Simulation summary

We ran r2SCAN on r2SCAN+rVV10 geometries on a surface Hf atom (bonded to 6 O, and to O of the adsorbate; 3.0 Å below the adsorbate-free surface's top heavy atom) beside intact adsorbed H2O on amorphous HfO2 surface with OH at an areal density of 6.7 nm⁻² (coverage 0.84 per nm²) (remark: one small patch, and a learned potential made the glass) and found that its ground-state Bader charge of Hf is 2.66 e and its Bader charge of Hf with the core hole (hole charge included) is 2.81 e.